When monoclinic In$_{6}$Se$_{3}$S$_{2}$ in P2$_{1}$/m is calculated with r2SCAN, on the structure from r2SCAN+rVV10, of the electrons alone, at long wavelengths, the refractive index in r2SCAN is 3.225 and the birefringence in r2SCAN is 0.408.
We ran r2SCAN, on the structure from r2SCANh, of the electrons alone, at long wavelengths on zircon lutetium orthovanadate and found that its refractive index in r2SCAN is 2.029 and its birefringence in r2SCAN is 0.179.
When tetragonal MgGa$_{2}$SnAs$_{4}$ in I$\bar{4}$2m is calculated with r2SCAN, on the structure from HSEsol, of the electrons alone, at long wavelengths, the refractive index in r2SCAN is 3.294 and the birefringence in r2SCAN is 0.045.
We ran r2SCAN, on the structure from HSEsol, of the electrons alone, at long wavelengths on tetragonal NdZnSbO in P4/nmm and found that its refractive index in r2SCAN is 3.213 and its birefringence in r2SCAN is 0.470.
When tetragonal MgIn$_{2}$SnAs$_{4}$ in I$\bar{4}$2m is calculated with r2SCAN, on the structure from HSEsol, of the electrons alone, at long wavelengths, the refractive index in r2SCAN is 3.270 and the birefringence in r2SCAN is 0.053.
When triclinic AsTeSe$_{2}$ in P1 is calculated with r2SCAN, on the structure from HSEsol, of the electrons alone, at long wavelengths, the refractive index in r2SCAN is 2.623 and the birefringence in r2SCAN is 0.607.
We ran r2SCAN, on the structure from r2SCANh, of the electrons alone, at long wavelengths on zinc-blende cadmium telluride and found that its refractive index in r2SCAN is 2.743 and its birefringence in r2SCAN is 0.000. Measurements on it find a refractive index of 2.74 (at 1550 nm).
We ran r2SCAN, on the structure from r2SCANh, of the electrons alone, at long wavelengths on zircon-type yttrium orthovanadate and found that its refractive index in r2SCAN is 1.988 and its birefringence in r2SCAN is 0.188. Experiment gives YVO4 (I41/amd) a refractive index of 1.98 (zircon type, at 589 nm, synthetic) and a size of the birefringence of 0.2225 (single crystal, at 633 nm, 298 K).